With LAK on r²SCAN geometries, we obtain for a Zn atom (bonded to 4 O at 1.88 to 2.02 Å) in non-crystalline InGaZnO4 formed by cooling at 3 kelvin per picosecond (defect-free, quenched sample 4) (remark: such values missed their lab check; a learned potential made the glass) a ⁶⁷Zn quadrupolar coupling constant C_Q of -19.5 MHz.

Calculations on the reaction tBuCOOH → C5H9O2* + H* (by C-H scission; tBuCOOH = pivalic acid) on Cu (111), bare (0.88 nm² cell) with optB88-vdW//r²SCAN+rVV10 (remark: not checked against measurements) yield a reaction energy before product desorption, relative to the separated reactants, with the surface annealed of 0.41 eV.

Calculations on full-Heusler ScPd2Sn (r2SCAN structure) with DFT-r2SCAN yield a ballistic-limit conductance per cross-sectional area, current crossing the (001) plane of 0.503 ×10¹⁵ S/m², a ballistic-limit conductance per cross-sectional area, current crossing the (110) plane of 0.544 ×10¹⁵ S/m² and a ballistic-limit conductance per cross-sectional area, current crossing the (111) plane of 0.560 ×10¹⁵ S/m².

With r²SCAN+rVV10//rev-vdW-DF2, we obtain for Ir(C2H4)F5(a) → IrF5(a) + C2H4(a) on the iridium (111) surface (remark: this method puts whole depositions too far uphill) a ΔE of reaction with adsorbates at infinite separation of -0.35 eV.

With ωB97M-V//r²SCAN+rVV10, we obtain for the reaction O-H* + Hf(OtBu)4 → O-Hf(OtBu)3* + tBuOH (Hf(OtBu)4 = tetrakis(tert-butoxo)hafnium) at a full inhibitor layer of (dimethylamino)trimethylsilane (bound by SiMe3(NMe2) + H* → SiC3H9* + C2H7N; 2.8 per nm²) on a-SiO2 slab with 4.1 surface OH per nm² (1.45 nm² cell) (remark: not checked against measurements; from a constrained structure, not a true saddle; one patch of a glass that a learned potential made; the slab has a lower form) a transition-state level, with the zero of energy at the separated reactants of 0.84 eV and an activation energy from the adsorbed state of 1.78 eV.

Calculations on Hg incorporated on the Zr sublattice (Hg_Zr) in monoclinic ZrO2 (net spin 0 μB at charge 0 and 1 μB at charge -1, in a metastable form at charge -1) with DFT-HSE06 (remark: one charge is never the lowest (negative U); the host also self-traps holes; such energies were too low in their lab check) yield a vertical emission energy for recombination of a valence band hole with the defect in charge state -1 of 2.58 eV and an E_abs for hole photoemission to the valence band from q = 0 (vertical) of 5.25 eV.

Calculations on one N2 molecule on free-standing graphene with a six-atom hole (one ring) whose 6 rim atoms are replaced by O (at the transition state for passing through) with r²SCAN+rVV10 yield a pore widening, taken as the average in-plane shift of the nearest atoms away from the guest of 0.01 Å, a largest atomic shift in the 2D host lattice of 0.01 Å, an E_def(sheet) of 0.01 eV and a total spin magnetic moment of 0.00 μB.

Calculations on subsurface interstitial N under the Mo(111) surface (1.9 N atoms/nm², most stable site 2.15 to 4.3 Å deep) with RPBE on rescaled rev-vdW-DF2 geometries (remark: the same calculation in rev-vdW-DF2 missed its lab check on pure metals) yield a N absorption energy E_abs referenced to gas-phase NH3 − 3/2 H2 (negative values are exothermic) of 1.42 eV and an energy relative to the N adatom of 1.70 eV.

Calculations on a pair of neutral K and Ge atoms in vacuum (lowest electronic state found, spin-unrestricted) with scalar-relativistic r²SCAN yield a mean-square total spin ⟨S²⟩ at a distance of 0.2 Å of 3.76, a mean-square total spin ⟨S²⟩ at a distance of 0.25 Å of 3.75, a mean-square total spin ⟨S²⟩ at a distance of 0.3 Å of 3.75, a mean-square total spin ⟨S²⟩ at a distance of 0.35 Å of 0.75, a mean-square total spin ⟨S²⟩ at a distance of 0.4 Å of 0.75 and a mean-square total spin ⟨S²⟩ at a distance of 0.45 Å of 3.76.

Calculations on cyclopentadiene adsorbed on Ru(0001) with rev-vdW-DF2 (remark: this method missed its lab check on binding energies) yield a Gibbs adsorption energy within the harmonic approximation at 200 °C and 10 Pa of -1.05 eV, a Gibbs adsorption energy within the harmonic approximation at 300 °C and 10 Pa of -0.78 eV and a Gibbs adsorption energy within the harmonic approximation at 400 °C and 10 Pa of -0.51 eV.

With DFT-r2SCAN, we obtain for Si3Ge (P-4m2) with Sb on 2.08% of the Ge sites (2.5×10²⁰ cm⁻³) (ordered alloy, periodic array of neutral dopants, at the undoped r2SCAN lattice, no spin-orbit coupling) (remark: not checked against measurements) a band velocity renormalization v/v_undoped at the Fermi surface (corrected for Brillouin-zone folding) of 1.01, a spectral weight of the unfolded band at the Fermi surface of 98 %, a Sb character of the band at the Fermi surface of 2.9 % and a projection of the pristine host band onto the atom the dopant replaces, at the Fermi surface of 0.9 %.

With PBEsol ΔSCF on r²SCAN geometries, we obtain for C incorporated on the O sublattice adjacent to the H interstitial (C_O–H_i) in alpha-Al2O3 (R-3c, rhombohedral) (charge -1, atom: C with 1 H at 1.08 Å and 4 Al at 1.88 to 1.97 Å, part of the defect) (remark: such values missed their lab check; less sure, as charge may have moved towards the hole) a C 1s binding energy minus that of carbon substituting for aluminum in charge state +1 of -11.14 eV.